{"compound": "Ag6Cu", "space_group": "R-3", "system": "(11-20) facet, 3.7 Å film", "method": "GGA-PBEsol", "work function Φ [eV]": 4.50}
{"compound": "Zr2InN", "space_group": "Cmcm", "system": "(001) facet, 9.2 Å film", "method": "HSE", "work function Φ [eV]": 3.45}
{"compound": "ZrAg5", "space_group": "P4/mmm", "system": "(110) facet, 4.1 Å film", "method": "HSE", "work function Φ [eV]": 3.90}
{"compound": "CaRu2As2", "space_group": "I4/mmm", "system": "(100) facet, 6.2 Å film", "method": "GGA-PBEsol", "work function Φ [eV]": 4.24}
{"compound": "Y2ScCu3", "space_group": "P4/mmm", "system": "(110) facet, 9.5 Å film", "method": "HISS", "work function Φ [eV]": 3.34}
{"compound": "HfSn2S6", "system": "Bi substituting for Sn in a sheet, 1 in 8", "method": "TM", "work function Φ [eV]": 6.57}
{"compound": "EuHg3", "space_group": "P63/mmc", "system": "(0001) surface, 7.6 Å film", "method": "HSE", "remark": "not the ground state", "work function Φ [eV]": 3.53}
{"compound": "Pt2Cu", "space_group": "R-3m", "system": "(0001) facet, 13.2 Å film", "method": "HSE", "work function Φ [eV]": 5.78}
{"compound": "Ca2Fe2Ge2N", "space_group": "C2/m", "system": "(010) surface, 7.9 Å film", "method": "r2SCAN+rVV10", "work function Φ [eV]": 3.87}
{"compound": "La3Cu", "space_group": "P4/mmm", "system": "(110) surface, 5.1 Å film", "method": "optB88-vdW", "work function Φ [eV]": 2.96}
{"compound": "Co2Pd2Ni5", "system": "(100) film, about 10 Å thick (on the ordered crystal's own axes), with Fe for the outermost Co", "method": "WC", "work function Φ [eV]": 3.87}
{"compound": "NiBi2", "space_group": "Pa-3", "system": "(110) facet, 9.2 Å film", "method": "DFT-LDA", "work function Φ [eV]": 4.17}
{"compound": "Hf2ZrC3", "space_group": "I4/mmm", "system": "(110) facet, 6.9 Å film", "method": "vdW-DF3-opt2", "work function Φ [eV]": 4.11}
{"compound": "ZrPtZn2", "space_group": "F-43m", "system": "(110) facet, 4.5 Å film", "method": "r²SCAN", "work function Φ [eV]": 4.13}
{"compound": "YScIr", "space_group": "P-62m", "system": "(10-10) facet, 6.1 Å film", "method": "HSE", "work function Φ [eV]": 2.99}
{"compound": "Ru3CuAl8", "space_group": "Immm", "system": "(010) facet, 12.5 Å film", "method": "AM05", "work function Φ [eV]": 3.16}
{"compound": "Ca5Pt2", "space_group": "C2/c", "system": "(001) facet, 3.7 Å film", "method": "r2SCAN+SOC", "work function Φ [eV]": 2.76}
{"compound": "Ti2GaN", "space_group": "R3m", "system": "(11-20) facet, 4.4 Å film", "method": "DFT-LDA", "work function Φ [eV]": 3.74}
{"compound": "Sc3RuRh2Ga3", "space_group": "P-62m", "system": "(10-10) facet, 6.3 Å film", "method": "GGA-PBEsol", "work function Φ [eV]": 3.84}
{"compound": "IrCo7", "space_group": "R-3m", "system": "(11-20) facet, 6.3 Å film", "method": "GGA-PBEsol", "work function Φ [eV]": 4.63}
{"compound": "NiSnBi", "system": "(11-20) surface slab, about 8 Å thick (on the ordered crystal's own axes), with Pb for the outermost Sn", "method": "HISS", "work function Φ [eV]": 4.29}
{"compound": "Ta4AlGe", "space_group": "I422", "system": "(100) facet, 12.5 Å film", "method": "HSE", "work function Φ [eV]": 3.72}
{"compound": "BaAu2GaAl", "space_group": "P4/nmm", "system": "(100) surface, 6.9 Å film", "method": "HSE", "work function Φ [eV]": 3.26}
{"compound": "Sc5Ru4Rh", "space_group": "P4/mmm", "system": "(101) facet, 9.3 Å film", "method": "GGA-PBEsol", "work function Φ [eV]": 3.64}
{"compound": "Cr3Si4", "space_group": "I4/mmm", "system": "(110) surface, 8.5 Å film", "method": "r²SCAN", "work function Φ [eV]": 4.45}
{"compound": "NbSn2", "space_group": "I4/mcm", "system": "(100) facet, 10.3 Å film", "method": "GGA-PBEsol", "work function Φ [eV]": 4.59}
{"compound": "HgSnBi2", "space_group": "Fm-3m", "system": "(110) facet, 13.5 Å film", "method": "DFT-LDA", "work function Φ [eV]": 4.34}
{"compound": "HfPo", "space_group": "P63/mmc", "system": "(11-20) facet, 5.6 Å film", "method": "GGA-PBEsol", "work function Φ [eV]": 3.74}
{"compound": "beta-RhBi2", "system": "(110) facet, 9.7 Å film", "method": "r²SCAN", "work function Φ [eV]": 4.14}
{"compound": "Y3PdZn3Ge2", "space_group": "P-62m", "system": "(10-10) facet, 17.8 Å film", "method": "GGA-PBEsol", "work function Φ [eV]": 3.11}
{"compound": "TaAlB", "space_group": "Cmcm", "system": "(001) facet, 6.2 Å film", "method": "r²SCAN", "work function Φ [eV]": 4.22}
{"compound": "Au8InSn2", "space_group": "C2/m", "system": "(001) facet, 12.9 Å film", "method": "vdW-DF", "work function Φ [eV]": 4.46}